Calculated properties

## B1 cesium fluoride, 1 GPa
DFT-PBEsol results
average electron effective mass: 0.39 m_e